Simulation summary

Th-Zn compound ThZn₄ [I4/mmm, No. 139], (001) facet, terminated by half a plane of Zn, with Th beneath
functional: r2SCAN
electron work function: 3.86 eV

barium rhodium iridium oxide BaRhIrO₆ [P312, No. 149], (10-10) facet, Rh-terminated, with 2 O beneath and, on the other side, BaO₂-terminated, with Ir beneath
functional: r2SCAN
average surface formation energy: 1.13 J/m²
mean tensile surface stress averaged over in-plane directions: -0.3 N/m

PbAcO₂Br [I4mm, No. 107]
functional: r2SCAN+rVV10
closest Pb–O contact distance: 2.39 angstrom
closest Ac–O contact distance: 2.42 angstrom
closest Ac–Br contact distance: 3.45 angstrom

σ-Nb₂Al(001) slab, terminated by half a plane of Nb, with Nb₆Al₅ beneath
functional: r2SCAN
surface energy σ: 2.38 J/m²

ZrNi2Zn20 [Fd-3m], dilute Cu solute
functional: r2SCAN
remark: it replaces Ni
enthalpy of dissolution per solute atom at saturation: -0.05 eV
ΔV on adding the solute: 2.7 Å³ per solute atom

C₂H₄LiO₅P(010) slab [P2₁/c, No. 14], H-terminated, with Li beneath
functional: r2SCAN+rVV10
outward displacement of the outermost H atoms relative to the slab centre: 0.00 angstrom

Y₀.₇₅Bi₀.₂₅VO₄ [I4₁/amd, No. 141], random mixed crystal
functional: r2SCAN
volume per atom: 13.6 Å3/atom

ordered K₁.₂₅Na₀.₇₅MoO₄ [P1, No. 1], antisite sodium on the potassium sublattice, 1a site at x = 0, y = 0, z = 0, growth conditions giving the lowest defect formation energy
functional: r2SCAN with HSE06 band edges
remark: further charges may be stable
defect formation energy ΔHD,q (q = 0, EF = EV): 0.14 eV